Within PBE, the (110) surface plane of monoclinic Cr3Se4 (10.5 Å thick) is found to have a total magnetic moment per atom of 1.4 Bohr magnetons per atom.
Within PBE, the (110) surface plane of Fe2CoNi (space group No. 123) (6.2 Å thick) is found to have a total magnetic moment per atom of 2.0 Bohr magnetons per atom.
The (110) surface plane of CoNi2Cu3 (space group No. 47) (4.1 Å thick) was studied in PBE, where its total magnetic moment per atom equals 0.5 Bohr magnetons per atom.
MnCoPd2 (space group No. 47) was studied in PBE, where its total magnetic moment per atom equals 1.6 Bohr magnetons per atom.
A (111)-oriented slab of Au (ca. 7 Å thick, outermost gold exchanged for nickel) was studied in LDA, where its total magnetic moment per atom equals 0.4 Bohr magnetons per atom.
The (110) surface plane of FeNi2 (space group No. 139) (3.6 Å thick) was studied in AM05, where its total magnetic moment per atom equals 1.5 Bohr magnetons per atom.
Within LAK, a sheet of CdCl2-type CoCl2 (space group R-3m) (4 layers) is found to have a total magnetic moment per atom of 1.0 Bohr magnetons per atom.
Within PBEsol, the (11-20) surface plane of CoNi (space group No. 187) (8.6 Å thick) is found to have a total magnetic moment per atom of 1.3 Bohr magnetons per atom.
Cu2CoO3 (space group Pmmn) was studied in LDA+U (remark: not the ground state; doubtful), where its total magnetic moment per atom equals 0.2 Bohr magnetons per atom.
The (010) surface of CrSb2 (space group Pnnm) (3.4 Å film) was studied in PBE (remark: not the ground state), where its total magnetic moment per atom equals 1.4 Bohr magnetons per atom.
Within PBEsol, the (100) surface of CeAsS (space group P4/nmm) (3.9 Å film) is found to have a total magnetic moment per atom of 0.2 Bohr magnetons per atom.
A (111)-oriented slab of PtFe3 (ca. 8 Å thick, outermost platinum exchanged for palladium) was studied in PBEsol, where its total magnetic moment per atom equals 2.1 Bohr magnetons per atom.
Within r2SCAN+rVV10, the (10-10) surface plane of CoPd (space group No. 166) (5.4 Å thick) is found to have a total magnetic moment per atom of 1.2 Bohr magnetons per atom.
Within PBEsol, the (100) surface plane of C38-type MnAlGe (5.8 Å thick) is found to have a total magnetic moment per atom of 0.8 Bohr magnetons per atom.
Within r2SCAN, a sheet of H2CrO2 (space group Cmc21) (1 layer) (remark: not the ground state) is found to have a total magnetic moment per atom of 0.8 Bohr magnetons per atom.
The (010) surface plane of Fe2Co2PtNi (space group No. 38) (3.6 Å thick) was studied in r2SCAN, where its total magnetic moment per atom equals 1.9 Bohr magnetons per atom.